BLYP run on CoAg intermetallic [R-3m, #166], (10-10) surface plane, film thickness 3.9 Å finished: magnetic moment = 0.91 μB/atom
rVV10 run on MnSb2F12 [P-1, #2], 2D form, 2-layer stack finished: magnetic moment = 0.33 μB/atom
revPBE run on FePt2Ni intermetallic [R3m, #160] finished: magnetic moment = 1.01 μB/atom
WC run on CoFe intermetallic, (110)-cut slab, ≈8 Å thick, Fe → Pt substitution at the outermost Fe sites finished: magnetic moment = 1.67 μB/atom
AM05 run on L10 PtFe [P4/mmm, #123], (110) surface plane, film thickness 3.8 Å finished: magnetic moment = 1.78 μB/atom
rev-vdW-DF2 run on rutile VO2 [P4_2/mnm, #136], (001) surface plane, film thickness 4.3 Å finished: magnetic moment = 0.11 μB/atom
DFT (PBEsol) run on iron nickel phosphide Fe3NiP2 [Pmn2_1, #31], (100) surface plane, film thickness 5.3 Å finished: magnetic moment = 0.81 μB/atom
r2SCAN meta-GGA run on FeCoNi2 [Pmmm], (110) surface, 8.0 Å film finished: magnetic moment = 1.53 μB/atom